At the r2SCAN level, orthorhombic CuSnY2 (No. 38) shows an interband ε2 (3 eV) of 8.3 and an interband ε2 (5 eV) of 10.